First-principles data

1. c-BN, nearest-neighbor V_N–V_B pair, charge -1, spin 1/2, about Cs symmetry, nucleus: B with 4 N at 1.48 to 1.60 Å, 3.04 Å from the atom with the most spin, mean of 2 alike: r²SCAN on HSE06 geometries ¹¹B quadrupolar coupling constant CQ -1.18 MHz, N↑ − N↓ in the atom's Voronoi cell -0.002 electrons